Calculations on PtAsP (P2_13) with r2SCAN + SOC (remark: The undoped crystal's own electrons and holes change the coefficient by 10 μV/K or more up to 10¹⁸ per cm³ at 900 K, and the second set's often at heavier doping and lower temperature too. Those values hang on the gap, and on giving electrons and holes the same relaxation time. r2SCAN usually makes a gap too narrow. HSE06 gives these bands a gap of 1.10 eV) yield a S (undoped, τ ∝ 1/DOS, 600 K) of -344 μV K⁻¹ and a S (undoped, τ ∝ 1/DOS, 900 K) of -146 μV K⁻¹.

With r2SCAN + SOC, we obtain for TlAs2O6 (P-31m) a S (undoped, τ ∝ 1/DOS, 900 K) of -808 μV K⁻¹.

With HSE06 + SOC, we obtain for SrCaZnP2 (Cmc21) a S (undoped, τ ∝ 1/DOS, 600 K) of 320 μV K⁻¹ and a S (undoped, τ ∝ 1/DOS, 900 K) of 95 μV K⁻¹.

With HSE06 + SOC, we obtain for wurtz-stannite Cu2CdSiSe4 a S (undoped, τ ∝ 1/DOS, 900 K) of -860 μV K⁻¹.

With HSE06 + SOC, we obtain for chalcopyrite InGaAs2 a S (undoped, τ ∝ 1/DOS, 600 K) of -651 μV K⁻¹ and a S (undoped, τ ∝ 1/DOS, 900 K) of -422 μV K⁻¹.

With HSE06 + SOC, we obtain for Ag2SnSeS2 (Cmc21) a S (undoped, τ ∝ 1/DOS, 600 K) of -846 μV K⁻¹ and a S (undoped, τ ∝ 1/DOS, 900 K) of -549 μV K⁻¹.

Calculations on CaRhIn4 (Pmma) with HSE06 + SOC yield a S (undoped, τ ∝ 1/DOS, 300 K) of -11 μV K⁻¹, a S (undoped, τ ∝ 1/DOS, 600 K) of -20 μV K⁻¹ and a S (undoped, τ ∝ 1/DOS, 900 K) of -25 μV K⁻¹.

With HSE06 + SOC, we obtain for rock salt ScN a S (undoped, τ ∝ 1/DOS, 600 K) of -362 μV K⁻¹ and a S (undoped, τ ∝ 1/DOS, 900 K) of -264 μV K⁻¹.

Calculations on NaBaPdH3 (P6_3/mmc) with r2SCAN + SOC yield a S (undoped, τ ∝ 1/DOS, 900 K) of -114 μV K⁻¹.

Calculations on BaIn2As2 (P2/m) with r2SCAN + SOC (remark: The undoped crystal's own electrons and holes change the coefficient by 10 μV/K or more up to 10¹⁸ per cm³ at 600 K and up to 10¹⁹ at 900 K, and the second set's often at heavier doping and lower temperature too. Those values hang on the gap, and on giving electrons and holes the same relaxation time. r2SCAN usually makes a gap too narrow. HSE06 gives these bands a gap of 0.67 eV) yield a S (undoped, τ ∝ 1/DOS, 300 K) of -766 μV K⁻¹, a S (undoped, τ ∝ 1/DOS, 600 K) of -411 μV K⁻¹ and a S (undoped, τ ∝ 1/DOS, 900 K) of -278 μV K⁻¹.

With r2SCAN + SOC, we obtain for SnTa3S6 (P6_3/mcm) (remark: The undoped crystal's own electrons and holes change the coefficient by 10 μV/K or more up to 10²¹ per cm³ at 300 K, up to 10²¹ at 600 K and up to 10²¹ at 900 K, and the second set's often at heavier doping and lower temperature too. Those values hang on the overlap, and on giving electrons and holes the same relaxation time. r2SCAN can close a real gap. HSE06 gives these bands no gap) a S (undoped, τ ∝ 1/DOS, 300 K) of -1 μV K⁻¹, a S (undoped, τ ∝ 1/DOS, 600 K) of -5 μV K⁻¹ and a S (undoped, τ ∝ 1/DOS, 900 K) of -8 μV K⁻¹.

Calculations on half-Heusler YPdSb (F-43m) with r2SCAN + SOC (remark: The undoped crystal's own electrons and holes change the coefficient by 10 μV/K or more up to 10¹⁸ per cm³ at 300 K, up to 10¹⁹ at 600 K and up to 10²⁰ at 900 K, and the second set's often at heavier doping and lower temperature too. Those values hang on the gap, and on giving electrons and holes the same relaxation time. HSE06 gives these bands a gap of 0.34 eV) yield a S (undoped, τ ∝ 1/DOS, 300 K) of 349 μV K⁻¹, a S (undoped, τ ∝ 1/DOS, 600 K) of 192 μV K⁻¹ and a S (undoped, τ ∝ 1/DOS, 900 K) of 140 μV K⁻¹.

Calculations on Mg2Ir5AlB2 (P4/mbm) with r2SCAN + SOC (remark: The undoped crystal's own electrons and holes change the coefficient by 10 μV/K or more up to 10²¹ per cm³ at 300 K, up to 10²¹ at 600 K and up to 10²¹ at 900 K, and the second set's often at heavier doping and lower temperature too. Those values hang on the overlap, and on giving electrons and holes the same relaxation time. r2SCAN can close a real gap) yield a S (undoped, τ ∝ 1/DOS, 300 K) of 0 μV K⁻¹, a S (undoped, τ ∝ 1/DOS, 600 K) of -6 μV K⁻¹ and a S (undoped, τ ∝ 1/DOS, 900 K) of -15 μV K⁻¹.

With HSE06 + SOC, we obtain for SrCa8Sb6 (R-3) a S (undoped, τ ∝ 1/DOS, 900 K) of 605 μV K⁻¹.

With r2SCAN + SOC, we obtain for Ba2Cu2TeSF2 (P4mm) a S (undoped, τ ∝ 1/DOS, 900 K) of -723 μV K⁻¹.

Calculations on KCuZrSe3 (Cmcm) with r2SCAN + SOC (remark: The undoped crystal's own electrons and holes change the coefficient by 10 μV/K or more up to 10¹⁹ per cm³ at 600 K and up to 10¹⁹ at 900 K, and the second set's often at heavier doping and lower temperature too. Those values hang on the gap, and on giving electrons and holes the same relaxation time. r2SCAN usually makes a gap too narrow. HSE06 gives these bands a gap of 0.96 eV) yield a S (undoped, τ ∝ 1/DOS, 300 K) of 634 μV K⁻¹, a S (undoped, τ ∝ 1/DOS, 600 K) of 329 μV K⁻¹ and a S (undoped, τ ∝ 1/DOS, 900 K) of 205 μV K⁻¹.